At the r2SCAN level, V3N2 in R-3c shows a plasma frequency of 3.41 eV, a rms Fermi velocity of 2.44 ×10⁵ m/s, a resistivity times mean free path of 11.2 ×10⁻¹⁶ Ω m², a lowest plasma frequency of 3.36 eV, a highest plasma frequency of 3.50 eV and a resistivity times mean free path along best axis of 10.6 ×10⁻¹⁶ Ω m².
At the r2SCAN level, Ho2PdGe6 in Amm2 shows a plasma frequency of 4.12 eV, a rms Fermi velocity of 7.55 ×10⁵ m/s, a resistivity times mean free path of 23.8 ×10⁻¹⁶ Ω m², a lowest plasma frequency of 2.45 eV, a highest plasma frequency of 4.99 eV and a resistivity times mean free path along best axis of 16.8 ×10⁻¹⁶ Ω m².